HN(CH3)2 adsorbed on Mo(111)
functional: r2SCAN+rVV10//rev-vdW-DF2
remark: the same calculation in rev-vdW-DF2 missed its lab check on binding energies
harmonic free energy of adsorption at 10 Pa (200 °C): -0.22 eV
harmonic free energy of adsorption at 10 Pa (300 °C): 0.02 eV
harmonic free energy of adsorption at 10 Pa (400 °C): 0.26 eV

NO/Ru(10-11)
functional: optB88-vdW//rev-vdW-DF2
remark: the same calculation in rev-vdW-DF2 missed its lab check on binding energies
harmonic free energy of adsorption at 10 Pa (200 °C): -1.72 eV
harmonic free energy of adsorption at 10 Pa (300 °C): -1.45 eV
harmonic free energy of adsorption at 10 Pa (400 °C): -1.19 eV